Calculated properties

When the point defect V_Si[0] (3-fold site) in tetragonal Si5C3 in I-42m (40-atom cell, C-rich) is calculated with PBEsol+D3(BJ) (remark: doubtful: it includes the strain energy of another functional's geometry), the formation energy is 2.61 eV.

When the point defect V_Si[0] (site 2 of 2) in orthorhombic Sn3Si2 in Imma (30-atom cell, Sn-rich) is calculated with DFT-HSE06 (remark: doubtful: it includes the strain energy of another functional's geometry), the formation energy is 2.78 eV.

We ran DFT-HSE06 on the point defect V_O[0] in cubic Ca6Sn2O in Fm-3m (36-atom cell, from the pure elements) (remark: doubtful: it includes the strain energy of another functional's geometry) and found that its formation energy is 6.51 eV.

We ran DFT (LDA) on the point defect Y_Sc[0] in tetragonal YScAs2O8 in I-4m2 (48-atom cell, from the pure elements) (remark: doubtful: it includes the strain energy of another functional's geometry) and found that its formation energy is -1.09 eV.

When the point defect N_i[0] in rhombohedral Y8GaTe4S3 in R-3m (32-atom cell, from the pure elements) is calculated with OFR2 (remark: doubtful: it includes the strain energy of another functional's geometry), the formation energy is -1.31 eV.

We ran DFT (LDA) on the point defect Mg_Cd[0] in orthorhombic MgCdZn2O4 in Cmmm (32-atom cell, from the pure elements) (remark: doubtful: it includes the strain energy of another functional's geometry) and found that its formation energy is -3.61 eV.

When the point defect V_Rh[0] (site 4 of 4) in tetragonal Ir2Rh9Pt in P4/mmm (48-atom cell, from the pure elements) is calculated with BLYP (remark: doubtful: it includes the strain energy of another functional's geometry), the formation energy is 0.37 eV.

When a neutral O interstitial in Ti3VO8 in Immm (36-atom cell, from the pure elements) is calculated with optB88-vdW (remark: doubtful: it includes the strain energy of another functional's geometry), the formation energy is 0.58 eV.

When the point defect V_Ba[0] in tetragonal Ba3Pd4Au4 in I-42m (33-atom cell, from the pure elements) is calculated with DFT-r2SCAN, the formation energy is 3.38 eV.

When a neutral Ta-on-V antisite in Ta4V3 in P6/mmm (28-atom cell, V-rich) is calculated with DFT-PBEsol, the formation energy is 0.43 eV.

When the point defect V_Ge[0] (site 1 of 2) in monoclinic TiGe3O8 in P2/m (48-atom cell, from the pure elements) is calculated with DFT (LDA) (remark: doubtful: it includes the strain energy of another functional's geometry), the formation energy is 12.28 eV.

We ran r2SCAN+D3(BJ)-ATM on the point defect Sn_Ti[0] (site 2 of 2) in monoclinic ZrTi2SnS8 in P2/m (24-atom cell, from the pure elements) and found that its formation energy is 3.37 eV.

We ran DFT-r2SCAN on the point defect Sr_i[0] in trigonal SrIrRhO6 in P312 (27-atom cell, from the pure elements) and found that its formation energy is -3.20 eV.

We ran DFT-r2SCAN on the point defect V_Si[0] (site 2 of 4) in hexagonal Sr4Zn2AlSi5 in P-6m2 (36-atom cell, from the pure elements) and found that its formation energy is -0.28 eV.

When a neutral Ni vacancy (site 1 of 4) in ZrNi8Zn3 in P3m1 (36-atom cell, from the pure elements) is calculated with DFT-HSE06 (remark: doubtful: it includes the strain energy of another functional's geometry), the formation energy is 1.07 eV.

When the point defect V_Cr[0] in orthorhombic CrIr5 in Amm2 (36-atom cell, Cr-rich) is calculated with PET-OMat-S (machine-learned potential), the formation energy is 2.56 eV.

When the point defect Ge_Mn[0] (site 3 of 3) in tetragonal La2Mn3ZnGe4 in P-4m2 (30-atom cell, from the pure elements) is calculated with DFT-r2SCAN (remark: doubtful), the formation energy is 1.68 eV.

We ran MACE-MPA-0 (machine-learned potential) on the point defect V_Si[0] (site 2 of 3) in hexagonal SiGe in P63mc (36-atom cell, Ge-rich) and found that its formation energy is 2.72 eV.

We ran DFT-HSE06 on the point defect Ni_Ga[0] in cubic Fe6NiGaN2 in Fm-3m (40-atom cell, from the pure elements) (remark: doubtful: it includes the strain energy of another functional's geometry) and found that its formation energy is -0.79 eV.

We ran DFT-PBEsol on a neutral Pd-on-Sc antisite in ScPd2In2 in P-3m1 (30-atom cell, from the pure elements) and found that its formation energy is 1.73 eV.

We ran DFT-HSE06 on the point defect V_Pt[0] (next to 12 Pt) in cubic Pt7Sn in Fm-3m (32-atom cell, Pt-rich) (remark: doubtful: it includes the strain energy of another functional's geometry) and found that its formation energy is 1.25 eV.

We ran r2SCAN+rVV10 on a neutral Ni-on-As antisite in Rb2NiAs2 in Cmcm (30-atom cell, from the pure elements) (remark: doubtful: it includes the strain energy of another functional's geometry) and found that its formation energy is 3.60 eV.

When the point defect V_Sc[0] (site 2 of 3) in monoclinic YSc3In2N6 in C2 (36-atom cell, from the pure elements) is calculated with PET-OMat-S (machine-learned potential), the formation energy is 8.45 eV.

We ran DFT-HSE06 on the point defect C_i[0] in tetragonal Co8Ni in I4/mmm (27-atom cell, Ni-rich) (remark: doubtful: it includes the strain energy of another functional's geometry) and found that its formation energy is 3.04 eV.

We ran r2SCAN+rVV10 on a neutral Ge vacancy in TiNi6Ge in P4/mmm (32-atom cell, from the pure elements) and found that its formation energy is 2.94 eV.

When the point defect H_i[0] in cubic YPd3Se4 in Pm-3n (32-atom cell, from the pure elements) is calculated with GAM, the formation energy is 1.88 eV.

When the point defect V_Cu[0] (site 1 of 5) in monoclinic pentacopper silicide in Cm (36-atom cell, Cu-rich) is calculated with r2SCAN+D3(BJ), the formation energy is 0.84 eV.

We ran optPBE-vdW on the point defect V_O[0] in tetragonal strontium copper oxychloride in I4/mmm (35-atom cell, from the pure elements) (remark: doubtful: it includes the strain energy of another functional's geometry) and found that its formation energy is 2.88 eV.

When the point defect V_Pd[0] in hexagonal Sc3Pd2In3 in P-62m (24-atom cell, from the pure elements) is calculated with DFT-r2SCAN, the formation energy is 2.08 eV.

When the point defect V_Pt[0] in tetragonal MgWPt2 in P4/mmm (32-atom cell, from the pure elements) is calculated with MS0 (remark: doubtful: it includes the strain energy of another functional's geometry), the formation energy is 3.35 eV.

We ran DFT-PBEsol on the point defect V_P[0] (next to 4 B) in orthorhombic Al2B4N3P3 in C222 (48-atom cell, from the pure elements) and found that its formation energy is 2.39 eV.

When the point defect In_i[0] in triclinic Sr8In2P in P-1 (33-atom cell, from the pure elements) is calculated with DFT-r2SCAN, the formation energy is -0.74 eV.